According to DFT-r2SCAN, SrLa2YCo (P4/mmm) has a Re ε$_r$ at 633 nm wavelength of 1.3 and an ε$_2$ at 633 nm of 16.